First-principles data

compound & space group & system & theory & result \\
\hline
NaInO & No. 123 & - & GGA-PBE & electronic density of states near the Fermi level (within about 0.4 eV) 0.236 states/eV per atom \\
SnS₂ & - & atomically thin sheet, 2L, parallel, top-layer S over bottom-layer Sn & PBE+D3(BJ) & computed Eg^dir 1.570 eV \\